Q: What does DFT-r2SCAN give for the cubic CuZr₄S₈ (1 0 0) surface in #216?
A: The surface formation energy is 0.49 J/m^2.

Q: What does r2SCAN+rVV10 give for the hexagonal ZrTe (213̄1) surface in #187?
A: The surface formation energy is 1.19 J/m^2.

Q: What does DFT-r2SCAN give for the (010) surface of HfPS in Immm?
A: The work function Φ is 5.15 eV.

Task: estimate the DFT-HSE06 result for monoclinic BaSrMgO₃ in #15.
Answer: magnetic moment per atom 0.00 μ_B/atom

Task: estimate the DFT-r2SCAN result for the monoclinic VSbO₅ (0 1 0) surface in #9.
Answer: VBM depth below vacuum 7.87 eV

Q: What does PBEsol, from the optical spectrum give for NiAs-type ScTe in #194 (wavelength: 555, thickness: 200)?
A: The conduction-electron plasma energy is 3.23 eV.

Task: estimate the r2SCAN+rVV10 result for monoclinic Sr₂Bi₂O₂S₃ in #12.
Answer: enthalpy of formation -1.75 eV atom⁻¹

Task: estimate the DFT-r2SCAN result for AgCd2AlSe4 in I-42m.
Answer: density 5.25 g/cc, energy above the convex hull of competing phases -1 meV/atom and cohesion energy 3.09 eV atom⁻¹

Q: What does r2SCAN with independent particles and r2SCANh's gap, at long wavelengths give for tetragonal ordered AlSb₀.₅P₀.₅ in #122 (gap: own, wavelength: 589, thickness: 500)?
A: The static refractive index in the independent-particle approximation is 2.93 and the long-wavelength birefringence in the independent-particle approximation is 0.015.

Q: What does DFT-r2SCAN give for the orthorhombic Al₂VO₅ (1 1 0) surface in #63?
A: The surface formation energy is 1.16 J/m^2.

Task: estimate the DFT-r2SCAN result for ScMg2Al in Pmmm.
Answer: magnetic moment per atom 0.00 μ_B/atom

Q: What does DFT-r2SCAN give for the (118) surface of Fe2Pt in I41/amd?
A: The surface formation energy is 2.03 J/m^2.